{"formula": "bare (110)-oriented molybdenum surface", "case": "surface Mo atom (bonded to 10 Mo, and to Al of the adsorbate; level with the adsorbate-free surface's top heavy atom; one of 2 alike) beside reacted AlCl3 (split into AlCl (on Mo) and 2 × Cl (on Mo)), coverage 0.89 per nm²", "xc": "r²SCAN ΔSCF on r²SCAN+rVV10 geometries", "remark": "its lab check passed, but had no case like this; other products may be lower", "core-level Mo 3d5/2 binding energy (from the Fermi level, calibrated to one measured line) [eV]": 227.53, "core-level Mo 3d5/2 binding-energy shift (relative to the substrate's own line) [eV]": -0.36, "initial-state part of the Mo 3d5/2 shift (relative to the substrate's own line) [eV]": -0.32, "final-state (screening) part of the Mo 3d5/2 shift (relative to the substrate's own line) [eV]": -0.04}